{"compound": "amorphous SiO2 with 4.1 OH per nm²", "system": "C atom (in a molecule with no bond to the surface; bonded to 3 H and C; one of 2 alike) of intact adsorbed acetone, coverage 0.69 per nm²", "method": "r²SCAN on r²SCAN+rVV10 geometries", "remark": "one small patch, and a learned potential made the glass; the surface is metastable, as it has a lower form; at best metastable, as a reacted form is lower", "ground-state QTAIM charge of C [e]": -0.03, "Bader charge on core-ionised C, counting the hole's positive charge [e]": -1.13, "Bader electrons gained by the adsorbate upon core-hole creation (overestimates the charge transfer)": 0.07, "range of initial-state C 1s core-level shifts among like atoms (max − min) [eV]": 0.10}
{"compound": "Ru(0001), with a quarter layer of O in hcp hollows (2×2)", "system": "C atom (bonded to 3 H and N; C-N 1.45 Å; one of 2 alike) of intact adsorbed SiMe2(NMe2)2, coverage 0.99 per nm²", "method": "r²SCAN on r²SCAN+rVV10 geometries", "ground-state QTAIM charge of C [e]": 0.41}